Simulation summary

compound & symmetry & system & functional & remark & defect formation energy [eV] \\
\hline
CsRbAg$_{2}$HfSe$_{4}$ & P2 & $\mathrm{V_{Ag}}^{0}$ center (site 2 of 2), 36-atom simulation cell, with respect to the elemental phases & DFT-PBEsol & - & 1.32 \\
La2Se3 & P21/m & neutral La interstitial, 30-atom cell, Se-rich & DFT-PBEsol & - & 3.96 \\
CaB2S4 & Cc & neutral S vacancy (site 2 of 4), 42-atom cell, from the pure elements & MACE-MPA-0 (machine-learned potential) & - & 3.08 \\
KGeCl$_{3}$ & P-1 & $\mathrm{V_{Cl}}^{0}$ center (4-fold site), 30-atom simulation cell, with respect to the elemental phases & r2SCAN+D3(BJ)-ATM & doubtful: it includes the strain energy of another functional's geometry & 3.03 \\